Calculated properties

crystal	space group	functional	magnetic moment per atom [μB/atom]
CsCuMnF6	#15	r2SCAN	0.00
Nb3PN	#63	r2SCAN	0.00
ScTaOs2	Fm-3m	r2SCAN	0.00
boron oxide	#167	r2SCAN	0.00
Ca2LaGeN	P4/mmm	r2SCAN	0.00
KNbOI4	#5	optB86b-vdW	0.00
CaGaGe	#194	r²SCAN+rVV10	0.00
Pb3TiO5	#11	r2SCAN	0.00